DFT results

compound  space group  case  functional  result
TaPd  P4/nmm  Ta-site vanadium, 1-in-16 replacement  r2SCAN  density of states N(E) averaged over approximately E$_F$ ± 0.4 eV 0.601 states/eV per atom
GdZnAsO  P4/nmm  -  HSE06  computed band gap 1.77 eV
Sr$_5$Zn$_6$  C2/m  Zn-site Mg (Mg$_\text{Zn}$) (site 3 of 3), 1-in-18 replacement  r2SCAN  density of states N(E) averaged over approximately E$_F$ ± 0.4 eV 0.793 states/eV per atom
Ta$_3$TiRu$_2$Rh$_2$Co$_4$Al$_4$  Fmm2  -  SCAN+rVV10  computed band gap 0.00 eV